Calculated properties

Q: What does DFT-LDA give for F$_{3}$Pb (Fm$\bar{3}$m)?
A: The formation energy is -2.30 eV atom⁻¹.

Task: estimate the rVV10 result for a two-dimensional structure of S$_{2}$SnZn (Cm) (1 ML).
Answer: formation energy -0.44 eV atom⁻¹

Task: estimate the vdW-DF-cx result for Ir4Sb4SeS3 (R3) (remark: doubtful: it includes the strain energy of another functional's geometry).
Answer: formation energy -0.52 eV atom⁻¹

Q: What does r2SCAN meta-GGA give for Al$_{6}$BiGa$_{2}$P$_{6}$Sb (Cm)?
A: The formation energy is -0.44 eV atom⁻¹.

Q: What does HSE06+D3(BJ) give for Mo$_{2}$Re$_{2}$S$_{5}$Te$_{3}$ (Pm)?
A: The formation energy is -0.52 eV atom⁻¹.

Task: estimate the r2SCAN meta-GGA result for Ag$_{2}$Nb$_{2}$S$_{5}$Se (Cm).
Answer: formation energy -0.78 eV atom⁻¹

Task: estimate the r2SCAN+SOC result for NbW2AlN4 (P3m1) (remark: doubtful: it includes the strain energy of another functional's geometry).
Answer: formation energy -0.62 eV atom⁻¹

Task: estimate the r2SCAN meta-GGA result for Al$_{5}$Co$_{2}$Cu$_{2}$Pt (C2/m).
Answer: formation energy -0.47 eV atom⁻¹

Q: What does HSE06 hybrid DFT give for AsCoNi (P$\bar{6}$2m) (remark: doubtful: it includes the strain energy of another functional's geometry)?
A: The formation energy is -0.05 eV atom⁻¹.

Q: What does vdW-DF-C09 give for GeSe$_{2}$Sn (P2$_{1}$/m) (remark: doubtful: it includes the strain energy of another functional's geometry)?
A: The formation energy is -0.39 eV atom⁻¹.

Q: What does SCAN+rVV10 give for Hg3ZnS4 (Cm) (remark: doubtful: it includes the strain energy of another functional's geometry)?
A: The formation energy is -0.37 eV atom⁻¹.

Task: estimate the DFT (PBEsol) result for Br$_{6}$CrCs$_{2}$Li (P$\bar{3}$m1).
Answer: formation energy -1.54 eV atom⁻¹

Q: What does r2SCAN+D3(BJ) give for a sheet of BiSb2Te4 (R-3m) (1 layer)?
A: The formation energy is -0.04 eV atom⁻¹.

Q: What does HSE06 hybrid DFT give for Cs$_{3}$H$_{3}$K$_{2}$NaP$_{3}$ (R3)?
A: The formation energy is -0.34 eV atom⁻¹.

Task: estimate the DFT-LDA result for As$_{2}$BaMgSr (Cmc2$_{1}$) (remark: doubtful: it includes the strain energy of another functional's geometry).
Answer: formation energy -1.11 eV atom⁻¹

Task: estimate the PET-MAD-S 1.6 (machine-learned potential) result for Ir$_{3}$Ti (P6$_{3}$/mmc).
Answer: formation energy -0.77 eV atom⁻¹